First-principles data

Compound  Space group  Case  Theory  Remark  Result
α-cristobalite SiO2(101) with 4.9 Q³ silanols/nm²  -  surface O atom (bonded to H and Si, and to Hf of the adsorbate; level with the adsorbate-free surface's top heavy atom) beside the adsorbed product of the step Hf-O-H* + Hf(NMe2)4 → Hf-O-Hf(NMe2)3* + HNMe2 (earlier: HfCl4 binds at O-H and loses Cl as HCl, then H2O replaces the grafted group's Cl with OH, releasing HCl (three times)), coverage 0.61 per nm²  r2SCAN on r2SCAN+rVV10 geometries  the product may have lower forms  Bader charge of O (ground state) -1.47 e; Bader charge of O (with the core hole, counting its charge) -1.03 e
clean Cu(111)  -  reaction [C5H4N]* + HfCp(NMe2)3 → NMe2* + [C5H4N]Hf(C5H5)(NMe2)2* (HfCp(NMe2)3 = (cyclopentadienyl)tris(dimethylamido)hafnium) at a full inhibitor layer of pyridine (bound by pyridine → C5H4N* + ½ H2; 4.7 per nm²), 1.48 nm² cell  optB88-vdW//r2SCAN+rVV10  not checked against measurements; from a constrained structure, not a true saddle  transition-state energy (relative to the separated reactants) 4.59 eV; activation barrier (from the adsorbed state) 5.41 eV
non-crystalline TiO2 with 4.1 surface OH groups per square nanometer  -  reaction O-H* + MoO2Br2 → O-MoO2Br* + HBr, 1.46 nm² cell, gas at 10 Pa  transition-state theory on ωB97M-V//r2SCAN+rVV10  not checked against measurements; one patch of a glass that a learned potential made  Arrhenius activation energy of desorption of the gaseous product (250 °C) 0.38 eV; log10 of the rate constant of desorption of the gaseous product in s⁻¹ (250 °C) 11.5
F-terminated Si(100)-(2×1) (one F per dimer atom)  -  recoil ejection of SiF from the surface, kick along the outward normal to the group SiF as a whole, which has 3 Si-Si bonds to the surface and whose Si lies 1.51 Å below the highest atom, 1.18 nm² cell at 0 K, one trajectory after a recoil of 8.553 eV  r2SCAN molecular dynamics  -  rise of the SiF (at 8.97 fs) 0.52 Å; rise of the SiF (at 18.77 fs) 1.03 Å; rise of the SiF (at 30.52 fs) 1.52 Å; rise of the SiF (at 45.05 fs) 2.03 Å; rise of the SiF (at 60.59 fs) 2.51 Å; rise of the SiF (at 80 fs) 3.05 Å
zinc-blende SiGe  -  interstitial C (C_i), an ordered alloy, charge -1, spin 1/2, about Cs symmetry, nucleus: Si with 4 Ge at 2.40 to 2.49 Å, 5.86 Å from the atom with the most spin  r2SCAN on HSE06 geometries  the isotropic part lacks core polarization  isotropic ²⁹Si hyperfine coupling a -80.8 MHz; axial ²⁹Si hyperfine coupling b (A∥ = a + 2b) -5.06 MHz
decomposition of surface-bound CH3C to CH3* and a carbon adatom on Si-terminated C54 TiSi2 (111)  -  -  RPBE//rev-vdW-DF2  not checked against measurements; the surface itself rearranges  reaction energy (each species adsorbed separately) -0.04 eV
molybdenum (Mo)  Im-3m, cubic  substitutional Li (Li_Mo)  r2SCAN  not checked against measurements  solution energy (against bulk Li) 1.27 eV
aqueous [Ga(C3H2O4)(OH)(H2O)3]  -  octahedral, singlet, ligand bound by 2 carboxyl O; ligand, in any protonation state: malonate  ωB97M-V/SMD//B3LYP-D4 with 12 explicit outer waters  -  total intrinsic atomic orbital charge on the outer waters 0.13 e
amorphous InGaZnO4 with a low mass density of 5.53 g cm⁻³  -  In atom (bonded to 4 O; 2.92 Å from the defect) at an O vacancy (charge 0; the missing O was bonded to 3 In and 1 Zn; nearest metals In at 1.7 Å, Zn at 2.0 Å, In at 2.5 Å, In at 2.9 Å and In at 2.9 Å)  r2SCAN  not checked against measurements; a learned potential made the glass; with the core hole its sign may differ  initial-state In 1s binding-energy shift (relative to its element's mean in the defect-free film) 0.25 eV; initial-state In 1s binding-energy shift (relative to the same atom without the defect) 0.28 eV
cadmium sulphide (CdS)  P63mc, hexagonal  chlorine on a sulfur site at an I2-type (0001) stacking fault, charge +1  r2SCAN  not checked against measurements  segregation energy (on the site nearest the fault plane, negative if bound, from the side of the polar fault on which the guest's energy is lower) 0.031 eV; segregation energy (on the lowest site near the fault, negative if bound, from the side of the polar fault on which the guest's energy is lower) 0.003 eV
clean Ru(0001)  -  ordered monolayer of the carboxylic acid C13H10O2 (R-COOH → RCOO* + ½ H2, R = biphenyl-4-yl), 3.97 molecules per nm², 2 per cell  optB88-vdW on rev-vdW-DF2 geometries  this kind of calculation missed its lab check; such changes were mostly too negative; noisy by about 0.05 eV  change in work function on coating -1.79 eV
gas-phase dissociation Rh(Me-amd)(CO) → Rh(CO) + Me-amd  -  Me-amd: N,N'-dimethylacetamidinato  PBE0-D3(BJ)//ωB97X-D3(BJ)  not checked against measurements  bond dissociation energy at 0 K 3.10 eV
HCOOH-adsorbed hydroxylated α-Al2O3 (0001) surface, 15.3 bridging OH groups/nm²  -  coverage 0.73 per nm², intact  HSE06-D3//r2SCAN+rVV10  not checked against measurements  adsorption energy (negative if bound) -1.01 eV
BN  F-43m  vacancy of B next to a vacancy of N, charge +2, spin 1, about C3v symmetry, nucleus: B with 4 N at 1.56 to 1.57 Å, 2.9 Å from the atom with the most spin, mean of 6 alike  PBEsol on HSE06 geometries  -  isotropic ¹¹B hyperfine coupling a -0.92 MHz; axial ¹¹B hyperfine coupling b (A∥ = a + 2b) 0.33 MHz; quadrupole coupling eQVzz/h of ¹¹B -0.08 MHz; net spin on the atom (in its Voronoi cell) -0.001 electrons
amorphous In-Zn oxide (In:Zn = 1:2)  -  hydroxyl's O at interstitial H (charge -1; with two electrons trapped on metals)  LAK ΔSCF on r2SCAN geometries  a learned potential made the glass; without the cell's charged background, about 0.2 eV higher per unit of positive charge; most sites may ionize in a larger cell; some sites include a lasting rearrangement of the glass; most sites are probably less stable than at charge +1  core-level O 1s binding-energy shift (relative to its element's mean in the defect-free film, mean over 8 sites) 1.28 eV; core-level O 1s binding-energy shift (relative to its element's mean in the defect-free film, lowest of 8 sites) 0.70 eV; core-level O 1s binding-energy shift (relative to its element's mean in the defect-free film, highest of 8 sites) 2.20 eV
the reaction SiH2Cl* → SiH2* + Cl* on Mo/Si-terminated tetragonal MoSi2(110)  -  -  rev-vdW-DF2  this method missed its lab check  activation barrier from the adsorbed reactant 0.07 eV
ZrO2 with an amorphous structure  -  reaction Zr-O + H2 → Zr-H + H-O of one molecule with one Zr-O bond, at one 2.01 Å bond picked for a low transition state, with the attacked Zr bonded to 7 O, and the leaving O to 2 Zr at an angle of 150° to the bond, at the transition state  r2SCAN+rVV10  a learned potential made the glass; other bonds change too; the attacked bond doesn't fully break  Bader charge of the attacked Zr 2.66 e; Bader charge of the leaving O -1.24 e; Bader charge of the molecule's attacking H -0.42 e; Bader charge of the transferred H 0.39 e
gas-phase reaction Cu(dmap) → Cu + dmap  -  dmap: 1-dimethylamino-2-propoxo  a collision-limit estimate on ωB97M-V//PBE0-D3(BJ)  not checked against measurements  log10 of an upper bound on the high-pressure rate constant in s⁻¹ (200 °C) -16.4; log10 of an upper bound on the high-pressure rate constant in s⁻¹ (300 °C) -10.5; log10 of an upper bound on the high-pressure rate constant in s⁻¹ (400 °C) -6.4
AlN, layered hexagonal, buckling suppressed by constraint, Yb dopant on 4.17% of cation sites  -  stress-free, one quasi-random Al46Yb2N48 cell  r2SCAN+rVV10  -  effective coordination number of Al 4.6; mean bond length of Al 1.950 Å; effective coordination number of Yb 4.9; mean bond length of Yb 2.156 Å; effective coordination number of N 4.6; mean bond length of N 1.955 Å
outward diffusion of N at the Ni/Si-terminated NiSi(111) surface  -  axes b < a < c, the most weakly bound atom of an adsorbed layer of 10.4 N atoms/nm² (8 per cell), with the others left on the surface, from its most stable site 2.15 to 4.3 Å deep to that up to 2.15 Å deep  BEEF-vdW + harmonic transition-state theory on rescaled rev-vdW-DF2 geometries and vibrations  not checked against measurements; a whole plane shifted sideways, so it may depend on the slab's size  log10 of the rate constant in s⁻¹ (200 °C) 5.4; log10 of the rate constant in s⁻¹ (300 °C) 6.7; log10 of the rate constant in s⁻¹ (400 °C) 7.7
copper dialuminide (CuAl2)  I4/mcm, tetragonal  interstitial O (O_i) diffusion, in the fastest direction, along [001], under 1 bar of O2, as if the solution stayed dilute and no compound formed  PBEsol + harmonic transition-state theory on rescaled r2SCAN geometries and vibrations  not checked against measurements; beyond the dilute limit, so only a formal value  log10 of the permeability in atoms/(m s) (100 °C) 52.2; log10 of the permeability in atoms/(m s) (400 °C) 36.9; log10 of the permeability in atoms/(m s) (800 °C) 29.8
Pt adatom on free-standing single-layer 1H-MoS2 containing three empty S columns about one ring  -  -  r2SCAN+rVV10  this method missed its lab check  binding energy (at its deepest site, against the free atom, positive if bound) 6.40 eV; energy relative to the free atom (at the transition state for passing through) -5.60 eV; energy relative to bulk Pt (at its deepest site) -0.29 eV; energy relative to bulk Pt (at the transition state for passing through) 0.51 eV; energy relative to an adatom on the pristine sheet (at its deepest site) -3.28 eV; energy relative to an adatom on the pristine sheet (at the transition state for passing through) -2.49 eV
gaseous CF2=CH  -  name: 2,2-difluorovinyl radical  ωB97X-D3(BJ)  -  zero-point energy 0.639 eV; lowest harmonic wavenumber 417 cm-1; highest harmonic wavenumber 3358 cm-1
two-atom system of uncharged Mg and Tl in free space  -  lowest electronic state found, the interaction energy over the bare nuclei's repulsion  scalar-relativistic r2SCAN  not checked against measurements  screening function (0.6 Å apart) 0.0349; screening function (0.7 Å apart) 0.0244; screening function (0.8 Å apart) 0.0175
gas-phase reaction Y(iPr)3 → YH(iPr)2 + propene  -  -  transition-state theory on PBE0-D3(BJ)  not checked against measurements; the saddle lies below the separated products  log10 of the high-pressure rate constant in s⁻¹ (200 °C) 5.7; log10 of the high-pressure rate constant in s⁻¹ (300 °C) 7.0; log10 of the high-pressure rate constant in s⁻¹ (400 °C) 7.8
two-atom system of uncharged Cd and Te in free space  -  lowest electronic state found  scalar-relativistic r2SCAN  -  highest occupied orbital energy (0.8 Å apart) -2.20 eV; highest occupied orbital energy (0.9 Å apart) -2.08 eV; highest occupied orbital energy (1 Å apart) -4.68 eV; highest occupied orbital energy (1.1 Å apart) -6.17 eV; highest occupied orbital energy (1.2 Å apart) -6.76 eV; highest occupied orbital energy (1.3 Å apart) -6.75 eV
polar orthorhombic (Pca21) Hf0.5Zr0.5O2 with Si on 9.38% of the cation sites  -  stress-free, one quasi-random Zr15Hf14Si3O64 cell  r2SCAN+rVV10  -  mean static permittivity (at fixed strain) 30.9; static permittivity along the long axis a (at fixed strain) 20.2; static permittivity along b (at fixed strain) 29.0; static permittivity along the polar axis c (at fixed strain) 43.4
Ni_4 on θ-TaN(0001) terminated by 1 ML NH at the next N sites  -  lowest form found, unreacted with the surface  r2SCAN+rVV10  this method missed its lab check; a lower flat form between the capping groups may have been missed; rests on an intact structure that is metastable against reacting with the surface; the program warned about an electronic state; the slab's magnetism may be an artefact; a cluster changed between flat and heaped in this method; the flat form may be barely stable, or a saddle; an idealized termination  binding energy per atom against isolated adatoms (positive if bound) 0.32 eV; energy per atom relative to the bulk metal 1.88 eV; binding energy per atom against free atoms (positive if bound) 2.97 eV; energy to split into adsorbed clusters of 2 and 2 atoms 2.17 eV
gas-phase dissociative electron attachment e⁻ + Ru(NMe2)2 → Ru(NMe2) + NMe2⁻  -  -  B2GP-PLYP-D3(BJ)//ωB97X-D3(BJ)  not checked against measurements  thermochemical threshold energy at 0 K 2.56 eV
acid dissociation [VO(O2)2(H2O)]⁻ ⇌ [VO(O2)2(OH)]²⁻ + H⁺ in aqueous solution  -  ligand, in any protonation state: peroxide  ωB97M-V/SMD//B3LYP-D4 with no outer waters and a literature proton hydration energy  this method missed its lab check; the method's mean absolute error on like measurements is 4.1 log units  pKa at 25 °C 7.8; standard Gibbs energy of reaction at 25 °C 44.5 kJ/mol
the gas-phase dissociative ionization e⁻ + NbOF → NbF⁺ + O + 2 e⁻  -  -  r2SCAN-D4//ωB97X-D3(BJ)  not checked against measurements  thermochemical threshold energy at 0 K 14.95 eV
C dangling bond (backed by three Si, a C adatom over a second-layer C) with added H near the interface of SiO2 on the polar faces of 4H-SiC  -  0.4 Å into the amorphous SiO2 from interface 1, the Si face, (0001), of 4H-SiC against SiO2  r2SCAN  one site in one model; one charge is only metastable; a lower structure may be missing; the same calculation in HSE06 missed its lab check  transition level above valence band of 4H-SiC (+1/0) -0.37 eV